## tetragonal Cu₃Pt (P4/mmm, no. 123)
GGA-PBEsol results
DOS near E_F (about ±0.2 eV): 0.339 states/eV per atom
average band velocity magnitude at E_F: 8.040 10⁵ m/s